Calculated properties

| crystal | symmetry | case | theory | remark | result |
|---|---|---|---|---|---|
| tetragonal Mn2Rh2CoIrSi2 | P-4m2, No. 115 | - | r2SCAN+rVV10 | - | net magnetic moment μ 1.25 Bohr magnetons per atom |
| cubic Nb6PdGa | Pm-3, No. 200 | neutral niobium-on-gallium antisite defect, 32-atom supercell, elemental reference states | MACE-MPA-0 (machine-learned potential) | - | defect formation energy 0.84 eV |
| LaCuAuGe2 | I-4m2 | (100) surface, 10.7 Å film | LDA | - | workfunction 4.22 eV |
| tetragonal MnCoPt6 | P4/mmm, No. 123 | neutral cobalt vacancy, 32-atom supercell, elemental reference states | r2SCAN+rVV10 | not the ground state; doubtful: it includes the strain energy of another functional's geometry | defect formation energy 1.28 eV |
| Co3Ag | P-6m2 | (11-20) surface, 5.2 Å film | r²SCAN | doubtful | spin polarisation in the vicinity of the Fermi level -54.22 % |
| Zr2ZnN | Cmcm | - | HSE06 | - | calculated band gap 0.00 eV |
| tetragonal RhHg2 | P4/mmm, No. 123 | neutral mercury-on-rhodium antisite defect, 24-atom simulation cell, Rh-rich chemical potentials | MS1 | doubtful: it includes the strain energy of another functional's geometry | defect formation energy 0.75 eV |
| triclinic SbBO3 | P-1, No. 2 | two-dimensional structure, 2-layer-thick film | HSE06+D3(BJ) | - | electron affinity (EA) 2.23 eV |
| cubic MgZrPtPd | F-43m, No. 216 | copper on the magnesium site, sublattice concentration 1/8 | r2SCAN+SOC | - | DOS within ~0.4 eV of EF 0.554 states/eV per atom |
| Rh3Ni | Pm-3m | (111) surface, 6.4 Å film | r²SCAN | doubtful: it includes the strain energy of another functional's geometry | surface energy per unit area 2.01 J/m2 |
| Y2InN | Cmcm | (001) surface, 12.0 Å film | r²SCAN | - | mean nearest-neighbour distance 2.529 Å; height difference between the highest and lowest nuclei in the film 10.07 Å; smallest interatomic separation 2.314 Å |
| LiNbO3-type magnesium metatitanate | - | gold on the titanium site, sublattice concentration 1/8 | r²SCAN | - | lattice parameter a 5.091 Å; unit cell dimension c 13.79 Å; mean distance between the dopant and its 3 nearest neighbours 2.062 Å; volume change per atom 1.244 % |
| cubic Mg3HgTe4 | P-43m, No. 215 | - | WC | - | calculated band gap 1.37 eV |
| trigonal Zr3Cr8Al | P3m1, No. 156 | neutral zirconium vacancy (next to 12 Cr and 4 Zr), supercell of 36 atoms | PBEsol | - | DOS within ~0.4 eV of EF 1.120 states/eV per atom |
| MgHfBi | - | film, in (100) orientation,, film thickness ca. 11 Å, Miller indices {110} referred to the underlying tetragonal lattice | PBEsol | - | workfunction 3.96 eV |
| gamma-pentaniobium trisilicide | - | platinum on the silicon site, sublattice concentration 1/12 | r²SCAN | - | DOS within ~0.4 eV of EF 0.641 states/eV per atom |
| cubic W3Cr | Fm-3m, No. 225 | nickel on the chromium site, sublattice concentration 1/8 | r²SCAN | doubtful | energy of substitution 0.62 eV |
| tetragonal Hf4NiGe(100) surface | I422, No. 97 | film 12.9 angstroms in thickness | optB86b-vdW | - | DOS within ~0.2 eV of EF 1.128 states/eV per atom |
| monoclinic CuCd2InSe4(010) surface | Cm, No. 8 | film 10.5 angstroms in thickness | vdW-DF2 | - | electron affinity (EA) 4.88 eV |
| monoclinic Li2MgZrSe3S | Pm, No. 6 | - | PET-MAD-S 1.6 (machine-learned potential) | - | shear modulus (VRH average) 30.80 GPa; isotropic Young's modulus in the Voigt–Reuss–Hill (VRH) scheme 76.22 GPa; maximum zone-centre phonon frequency ω_max of the modelled cell 337.4 1/cm; enthalpy of mixing ΔH_mix from the P2/m end members Li2MgZrSe4 and Li2MgZrS4 8.884 meV atom⁻¹; Poisson's ratio νH in the Hill approximation 0.237; longitudinal sound velocity vl (polycrystalline) 4.641 km s⁻¹ |
| orthorhombic InGaSb2 | C222, No. 21 | neutral gallium vacancy (site 1 of 2), supercell of 36 atoms | r2SCAN+rVV10 | - | DOS within ~0.4 eV of EF 0.395 states/eV per atom |
| tetragonal CaY2Ru | P4/mmm, No. 123 | - | PBEsol | - | elastic stiffness coefficient c33 68.17 GPa; elastic stiffness coefficient c44 18.28 GPa; Poisson's ratio νH in the Hill approximation 0.289; longitudinal sound velocity vl (polycrystalline) 4.070 km s⁻¹; isotropic aggregate VS 2.216 km s⁻¹; Debye temperature from elastic constants 244.4 K |
| Ca4MgSe5 | R-3m | - | r²SCAN | - | lattice parameter a 4.131 Å; unit cell dimension c 50.64 Å |
| platinum dialuminide | - | film, in (311) orientation,, approximately 7 Å thick, with In on the outermost Al sites | WC | - | workfunction 4.17 eV |